| Formula | Space group | System | Functional | Result |
|---|---|---|---|---|
| Sm2Zn7 | Cmcm | - | PBE | atomic volume 18.5 Å³ per atom |
| Na$_{2}$Mg$_{2}$BiSb | P4mm | - | rev-vdW-DF2 | total magnetic moment per atom 0.00 Bohr magnetons per atom |
| CsNa$_{2}$H$_{2}$F | Immm | - | HSE06 | theoretical direct band gap 4.03 eV; mass density 2.92 g/cm^3; E$_{compound}$ − E$_{competing}$ phases 27 meV per atom |
| PdPt$_{4}$Ga$_{3}$ | Pbam | - | PBE | shear modulus G 37 GPa; elastic modulus 105 GPa |
| SrCuFe$_{2}$O$_{5}$ | Cmcm | - | r²SCAN+U | atomic volume 11.2 Å³ per atom |
| KAgF6 | R-3 | - | r2SCAN | formation enthalpy -1.51 eV atom⁻¹ |
| AgSbP$_{2}$Se$_{6}$ | P$\bar{3}$1c | no spin | r2SCAN | theoretical direct band gap 1.54 eV |
| CrW$_{2}$O$_{6}$ | Cm | - | r²SCAN+U | largest atomic magnetic moment 2.52 μ_B; saturation magnetisation μ_0M_s 0.70 T; energy by which FM order is favored over the best competing order 9.9 meV per magnetic atom |